Calculated properties

We ran SevenNet-l3i5 (machine-learned potential) on LaZrCo2Si2 [P-3m1] (ε_biax = -3% in the (0001) plane) and found that its volume is 17.1 Å3/atom.
We ran DFT (PBEsol) on NbNi4Ga [C2/m] (ε_biax = -1% in the (010) plane) and found that its lowest zone-centre optic mode frequency (negative when imaginary) is 123.6 cm^-1.
We ran r²SCAN+D3(BJ) on SrPtO3 [Cmcm] and found that its effective mass of electrons is 1.31 m0.
When HfTiN2O [I4mm] is calculated with MACE-MPA-0 (machine-learned potential), the modulus of rigidity (Hill average) is 38.47 GPa, the aggregate Young's modulus Y (VRH) is 105.1 GPa, the C11 is 166.2 GPa, the C12 is 134.8 GPa, the C13 is 92.00 GPa and the C33 is 203.1 GPa.
We ran HSE06 hybrid DFT on YPdIn [P-62m] and found that its lowest zone-centre optic mode frequency (negative when imaginary) is 80.75 cm^-1.
When Sc2N [I41/amd] is calculated with DFT (PBEsol), the C33 is 166.4 GPa, the C44 is 88.79 GPa, the direction-averaged Drude plasma frequency is 2.801 eV, the Drude ħω_p (ab-plane component) is 2.513 eV, the Drude plasma frequency for light polarized along c is 3.302 eV and the directionally averaged resistivity–mean free path product is 14.32 10⁻¹⁶ Ω m².
We ran DFT (PBEsol) on RbSnInBr6 [P312] and found that its bulk modulus K is 11 GPa.
When rock-salt zirconium monosulfide is calculated with HSE06 hybrid DFT, the electronic DOS in a window of about ±0.2 eV centered on the Fermi energy is 0.535 states/eV per atom and the average Fermi velocity is 9.167 10⁵ m/s.
In experiments on MgTiO3 (R-3), the refractive index is 2.19 (geikielite (hexagonal), mean index). We ran LDA+U on geikielite (MgTiO3) [R-3] and found that its mean clamped-ion dielectric constant is 4.498, its directionally averaged long-wavelength refractive index is 2.121 and its optical anisotropy Δn (ne − no) is -0.258.
We ran r2SCAN meta-GGA on SnGe [Pmna] (uniaxial [010] strain of -1%) (remark: without LO-TO splitting) and found that its top zone-centre optical mode is 266 cm^-1.
We ran HISS+SOC on Ti3ZnN [Pm-3m] and found that its theoretical bandgap is 0.00 eV.
We ran DFT-LDA on Ti3Te [Pm-3n] and found that its electronic DOS in a window of about ±0.2 eV centered on the Fermi energy is 1.477 states/eV per atom.